Computed values

When HfTi2Ni2Pd2As4 in Pm is calculated with r2SCAN, the hafnium electric field gradient (V_zz) is -12.7 ×10²¹ V/m², the EFG asymmetry (Hf) is 0.77, the absolute value of the nuclear quadrupole coupling constant of hafnium is 1036 MHz and the highest pure quadrupole resonance frequency of hafnium is 208 MHz. When Y3Pt4Ga2 in C2/m is calculated with r2SCAN, the gallium electric field gradient (V_zz) is 9.84 ×10²¹ V/m², the EFG asymmetry (Ga) is 0.19, the absolute value of the nuclear quadrupole coupling constant of gallium is 40.7 MHz and the highest pure quadrupole resonance frequency of gallium is 20.5 MHz. We ran r2SCAN on Nb9Co4Ge in I4/mcm and found that its germanium electric field gradient (V_zz) is 11.7 ×10²¹ V/m², its EFG asymmetry (Ge) is 0.02, its absolute value of the nuclear quadrupole coupling constant of germanium is 55.3 MHz and its highest pure quadrupole resonance frequency of germanium is 9.22 MHz. When Y2O2S in Immm is calculated with r2SCAN, the sulfur electric field gradient (V_zz) is 1.28 ×10²¹ V/m², the EFG asymmetry (S) is 0.16, the absolute value of the nuclear quadrupole coupling constant of sulfur is 2.15 MHz and the highest pure quadrupole resonance frequency of sulfur is 1.08 MHz. When HfZrSbAs in P-3m1 is calculated with r2SCAN, the hafnium electric field gradient (V_zz) is -6.80 ×10²¹ V/m², the EFG asymmetry (Hf) is 0.00, the absolute value of the nuclear quadrupole coupling constant of hafnium is 554 MHz, the highest pure quadrupole resonance frequency of hafnium is 119 MHz, the zirconium electric field gradient (V_zz) is -2.06 ×10²¹ V/m² and the EFG asymmetry (Zr) is 0.00. We ran r2SCAN+rVV10 on RbNaAgSb in P21/m and found that its rubidium electric field gradient (V_zz) is -2.83 ×10²¹ V/m², its EFG asymmetry (Rb) is 0.20, its absolute value of the nuclear quadrupole coupling constant of rubidium is 9.14 MHz, its highest pure quadrupole resonance frequency of rubidium is 4.60 MHz, its sodium electric field gradient (V_zz) is 0.51 ×10²¹ V/m² and its EFG asymmetry (Na) is 0.22. When Ca5Ga2As6 in Pbam is calculated with r2SCAN, the gallium electric field gradient (V_zz) is 6.23 ×10²¹ V/m², the EFG asymmetry (Ga) is 0.05, the absolute value of the nuclear quadrupole coupling constant of gallium is 25.8 MHz and the highest pure quadrupole resonance frequency of gallium is 12.9 MHz. We ran r2SCAN+rVV10 on RbLiPtCl6 in P312 and found that its rubidium electric field gradient (V_zz) is -4.15 ×10²¹ V/m², its EFG asymmetry (Rb) is 0.00, its absolute value of the nuclear quadrupole coupling constant of rubidium is 13.4 MHz, its highest pure quadrupole resonance frequency of rubidium is 6.70 MHz, its lithium electric field gradient (V_zz) is 0.026 ×10²¹ V/m² and its EFG asymmetry (Li) is 0.00. We ran r2SCAN on Mg2Au3Ga2 in C2/m and found that its magnesium electric field gradient (V_zz) is -0.66 ×10²¹ V/m², its EFG asymmetry (Mg) is 0.07, its absolute value of the nuclear quadrupole coupling constant of magnesium is 3.18 MHz, its highest pure quadrupole resonance frequency of magnesium is 0.953 MHz, its gallium electric field gradient (V_zz) is -8.91 ×10²¹ V/m² and its EFG asymmetry (Ga) is 1. We ran r2SCAN on La6Zn2C in P21/c and found that its zinc electric field gradient (V_zz) is 3.13 ×10²¹ V/m², its EFG asymmetry (Zn) is 0.27, its absolute value of the nuclear quadrupole coupling constant of zinc is 9.23 MHz, its highest pure quadrupole resonance frequency of zinc is 2.73 MHz, its carbon electric field gradient (V_zz) is 0.15 ×10²¹ V/m² and its EFG asymmetry (C) is 0.79. We ran r2SCAN on Rh2ZnSn in P4/mmm and found that its rhodium electric field gradient (V_zz) is -4.10 ×10²¹ V/m², its EFG asymmetry (Rh) is 0.56, its zinc electric field gradient (V_zz) is -2.26 ×10²¹ V/m², its EFG asymmetry (Zn) is 0.00, its absolute value of the nuclear quadrupole coupling constant of zinc is 6.66 MHz and its highest pure quadrupole resonance frequency of zinc is 2.00 MHz. When Lu2CBr2 in R-3m is calculated with r2SCAN+rVV10, the bromine electric field gradient (V_zz) is 5.55 ×10²¹ V/m², the EFG asymmetry (Br) is 0.00, the absolute value of the nuclear quadrupole coupling constant of bromine is 41.4 MHz and the highest pure quadrupole resonance frequency of bromine is 20.7 MHz.